Calculated properties

melt-quenched amorphous InGaZnO4 (quench rate 270 K/ps), O atom (bonded to 1 In, 1 Ga and 1 Zn; 3.73 Å from the defect) at interstitial H (charge +1; as a hydroxyl; nearest metals Ga at 2.4 Å, In at 2.6 Å, In at 2.8 Å, Zn at 2.9 Å and Ga at 3.1 Å) / r2SCAN (remark: not checked against measurements; a learned potential made the glass; without the cell's charged background, about 0.2 eV higher per unit of positive charge; with the core hole its sign may differ) / O 1s BE shift (initial state only) vs. mean O BE of the defect-free film 0.27 eV / initial-state oxygen 1s core-electron binding energy minus that of the same atom without the defect 0.43 eV